DFT (r2SCAN) predicts that C impurity at an interstitial site in the Σ75 asymmetric GB of fcc Rh, θ = 52.2°, (3 -4 0)/(2 -11 10) (number 128 of 141 candidate sites, most stable first, ranked by a machine-learned force field, solute areal density 0.92 nm⁻²) has a d_min(C-Rh) of 1.85 Å, a C solute Bader net charge of -0.42 e and a Voronoi cell volume of the C solute of 9.7 Å3.